First-principles data

According to HSE06+D3(BJ), BiN2F5 (space group No. 71) ([010]–[100] shear strain: +2.4%) has a lowest optical phonon frequency at Γ (imaginary shown as negative) of 38.05 1/cm. According to DFT (r2SCAN), ordered Rb0.5K0.5CdAs (space group No. 99) has a lowest optical phonon frequency at Γ (imaginary shown as negative) of 63.61 1/cm, an average lattice thermal conductivity at 300 K of 1.684 W/m-K, a κ_L (⊥ c, 300 K) of 2.111 W/m-K, a phonon thermal conductivity along the c-axis at 300 K of 0.831 W/m-K and an average lattice thermal conductivity of the isotopically pure crystal at 300 K of 1.690 W/m-K. According to GFN1-xTB (tight binding), Si3Ge2Sn (space group No. 119) (under uniaxial strain of -3.6% in the [001] direction) has a lowest optical phonon frequency at Γ (imaginary shown as negative) of 47.51 1/cm. According to DFT-PBEsol, A15 V3Al has a lowest optical phonon frequency at Γ (imaginary shown as negative) of 40.14 1/cm. At the hybrid DFT (HSE06) level, FeGa2Al6 (space group P-62m) shows a lowest optical phonon frequency at Γ (imaginary shown as negative) of 87.24 1/cm. According to DFT-PBEsol, SrAuCuGe2 (space group No. 119) has a lowest optical phonon frequency at Γ (imaginary shown as negative) of 23.63 1/cm, a 300 K lattice-scattering resistivity in the basal plane of 23.30 μΩ·cm, a c-axis electron-phonon resistivity at 300 K of 11.33 μΩ·cm, a λ of 0.491 and an electron mean free path λ (300 K) of 8.129 nm. At the rVV10 level, α-arsenic(III) telluride (space group No. 12) (under uniaxial strain of -3% in the [001] direction) shows a lowest optical phonon frequency at Γ (imaginary shown as negative) of 41.82 1/cm. At the DFT-PBEsol level, MnRe3Ga4Si4 (space group I4mm) shows a lowest optical phonon frequency at Γ (imaginary shown as negative) of 106.2 1/cm. At the PET-OMat-S+D3(BJ) (machine-learned potential) level, Al3As2P (space group P3m1) shows a lowest optical phonon frequency at Γ (imaginary shown as negative) of 61.44 1/cm. At the DFT (r2SCAN) level, Ti4PtZn (space group No. 65) (constrained to the Hf4PtZn lattice) shows a lowest optical phonon frequency at Γ (imaginary shown as negative) of -69.49 1/cm. According to DFT (r2SCAN), Cu2SnTe3 (space group No. 44) (+1% biaxial strain parallel to (010)) has a lowest optical phonon frequency at Γ (imaginary shown as negative) of 48.39 1/cm. According to LDA+SOC, C3IN (space group P21/m) (at 6 GPa) has a lowest optical phonon frequency at Γ (imaginary shown as negative) of 64.39 1/cm. At the DFT-PBEsol level, Ti6Al2O (space group No. 164) shows a lowest optical phonon frequency at Γ (imaginary shown as negative) of 81.36 1/cm. At the hybrid DFT (HSE06) level, HfZr2Ag (space group No. 123) shows a lowest optical phonon frequency at Γ (imaginary shown as negative) of 87.38 1/cm. According to DFT (LDA), BeZn3S4 (space group No. 215) (under uniaxial strain of -0.8% in the [001] direction) has a lowest optical phonon frequency at Γ (imaginary shown as negative) of 95.81 1/cm, an average electronic part of the relative permittivity of 5.990, a long-wavelength index of refraction (isotropic average) of 2.447 and a double refraction (n_e − n_o) of -0.009. At the DFT (r2SCAN) level, Mg2CdZn3O6 (space group No. 156) (+1.6% biaxial strain parallel to (10-10)) shows a lowest optical phonon frequency at Γ (imaginary shown as negative) of 57.62 1/cm, an average electronic part of the relative permittivity of 4.307 and a long-wavelength index of refraction (isotropic average) of 2.075.